{"compound": "Si(100)-(2×1), with one H on each dimer atom", "system": "band of the rock of CH3 bonded to O (4 modes per cell) at the reacting site after the step Si-H* + SiPh(OMe)3 → Si-SiPh(OMe)2* + MeOH, 1.2 nm² cell", "method": "GGA-PBEsol", "remark": "not checked against measurements; the product may have lower forms; rough, from few k-points", "infrared intensity (per cell, summed over both in-plane directions) [km/mol]": 270}
{"compound": "quartz (O2Si)", "space_group": "No. 154", "system": "carbon–sulfur complex (C_O–S_O), charge +1, spin 1/2, about C1 symmetry, nucleus: Si with 3 O at 1.61 Å and 1 C at 1.86 Å, 1.86 Å from the atom with the most spin", "method": "PBEsol on HSE06 geometries", "net spin on the atom (in its Voronoi cell) [electrons]": 0.008}
{"compound": "CN4Si2", "space_group": "No. 41", "system": "cadmium-for-silicon substitution", "method": "r²SCAN", "unpaired electrons (charge -1)": 1, "unpaired electrons (charge -2)": 0.0, "unpaired electrons (charge -4)": 0.0}
{"compound": "Ni(CH2CHCH2)Cp adsorbed on Ni-terminated δ-Ni2Si(100) (axes b < a < c) precovered with 13.4 Si per nm²", "system": "1.05 nm² cell", "method": "optB88-vdW//rev-vdW-DF2", "remark": "the same calculation in rev-vdW-DF2 missed its lab check on clean surfaces; it binds differently on the clean surface", "change in adsorption energy from the clean surface (positive if weaker) [eV]": 0.77}
{"compound": "Ir", "space_group": "Fm-3m", "system": "randomly placed As atoms on Ir sites, 2.9 per 100 lattice sites", "method": "r²SCAN on PBEsol geometries", "rough share of the projected density of states at the Fermi level (on Ir) [%]": 99, "rough share of the projected density of states at the Fermi level (on As) [%]": 1}
{"compound": "diamond (Fd-3m) with 0.781% of the C atoms replaced by As (1.4×10²¹ cm⁻³)", "system": "periodic array of neutral dopants, at the undoped r2SCAN lattice, no spin-orbit coupling", "method": "LAK on r²SCAN geometries", "remark": "the same calculation in HSE06 missed its lab check", "theoretical change in the band gap on doping (between the host-like band edges) [eV]": -0.136}
{"compound": "interstitial O near the interface of amorphous HfO2 on amorphous InGaZnO4", "system": "0.7 Å into the amorphous InGaZnO4 from interface 2, bonded to 1 Hf + 1 In + 1 O at charge +1, bonded to 2 Hf + 1 In at charge -2", "method": "r²SCAN", "remark": "one site in one model; one charge is only metastable; the glass itself may hold the carrier; the defect moves or rebonds away from this site; the same calculation in HSE06 missed its lab check", "transition level above valence band of amorphous InGaZnO4 (0/-2) [eV]": 1.61}
{"compound": "TiAl3", "space_group": "I4/mmm", "system": "Ar trapped at a vacancy of Ti, Ar next to 12 Al", "method": "r²SCAN", "vibrational energy ħω of Ar in the fixed host (lowest of three modes) [meV]": 19, "vibrational energy ħω of Ar in the fixed host (middle of three modes) [meV]": 24, "vibrational energy ħω of Ar in the fixed host (highest of three modes) [meV]": 24}
{"compound": "AlAs", "space_group": "No. 216", "system": "As substituting for Al at the Al core of a 30° Shockley partial, Burgers vector 1/6⟨112⟩, line along ⟨110⟩, glide plane (111), core structure: glide set, with its core atoms paired along the line, one defect per 16.1 Å of line", "method": "HSE06 on r²SCAN geometries", "remark": "the same calculation in r2SCAN missed its lab check in Si", "binding energy to the dislocation (positive if they attract, charge 0) [eV]": 1.34}
{"compound": "Al_3 on OH-covered monoclinic HfO2(-111) (terminal OH: 2.3 nm⁻², bridging OH: 2.3 nm⁻²)", "method": "r²SCAN+rVV10", "remark": "this method missed its lab check; reactions weren't searched for, so a lower one may exist", "energy of a form that breaks surface bonds, relative to the lowest intact form [eV]": -1.69}
{"compound": "Si2Ti", "space_group": "No. 63", "system": "phosphorus diffusing interstitially, at rest P takes a site of Si and pushes that atom out", "method": "r²SCAN", "remark": "not checked against measurements; the lowest interstitial has a host atom off its site, which may take a high barrier to reach; in the undisturbed crystal it would dissolve less, bind to vacancies more strongly and perhaps move faster; a lower path may have been missed; reaching this path from the most stable site may cost more", "migration barrier for diffusion along [001] (without zero-point energy) [eV]": 0.87, "migration barrier for diffusion along [001] (with zero-point energy) [eV]": 0.86}
{"compound": "HCHO* dissociation into CH2* + O* on the Mo(110) surface at an acac coverage of 2.3 nm⁻²", "system": "1.75 nm² cell, acac: acetylacetonate", "method": "harmonic transition-state theory on RPBE//rev-vdW-DF2", "remark": "the layer has a lower arrangement that the search missed", "log10 of the forward rate constant in s⁻¹ (200 °C)": 7.7, "log10 of the forward rate constant in s⁻¹ (300 °C)": 8.7, "log10 of the forward rate constant in s⁻¹ (400 °C)": 9.4}